First-principles data

Compound & Space group & System & Method & CBM depth below vacuum [eV] \\
\hline
MgO4Zn3(010) surface & Cm & thickness t = 6.5 Å & HSE06@PBE & 3.79 \\
As2OSr4(100) surface & I4/mmm & thickness t = 9.7 Å & PBE+D4 & 1.99 \\
tetragonal perovskite strontium hafnate(100) surface & - & thickness t = 11.4 Å & WC & 2.10 \\
NiO2Sn & - & free-standing 2D crystal & DFT (PBEsol) & 4.06 \\